First-principles data

Q: What does PBEsol at r2SCAN's lattice give for substitutional tantalum on the hafnium site next to substitutional silicon on the hafnium site in polar orthorhombic hafnium(IV) oxide in Pca2₁, no. 29 (charge state +1, C1 symmetry) (remark: the structure may be metastable in r2SCAN)?
A: The mean distance from Si to 4 O neighbours (for the defect's Si) is 1.705 Å.

Q: What does RPBE at r2SCAN's lattice give for a zinc vacancy next to substitutional silicon on the zinc site in wurtzite zinc monoxide (charge state 0, C1 symmetry) (remark: further local modes may be missing)?
A: The mean distance from Si to 4 O neighbours (for the defect's Si) is 1.664 Å.

Task: estimate the PBEsol at r2SCAN's lattice result for substitutional silicon on the germanium site next to substitutional aluminum on the germanium site in α-quartz germanium(IV) oxide in P3₁21, no. 152 (charge state -1, C1 symmetry).
Answer: mean distance from Si to 4 O neighbours (for the defect's Si) 1.636 Å and mean distance from Al to 4 O neighbours (for the defect's Al) 1.757 Å

Q: What does RPBE at r2SCAN's lattice give for substitutional silicon on the lanthanum site next to substitutional germanium on the lanthanum site in hexagonal lanthanum sesquioxide (0 charge state, slightly distorted from Cs to C1 symmetry)?
A: The mean distance from Si to 4 O neighbours (for the defect's Si) is 1.670 Å.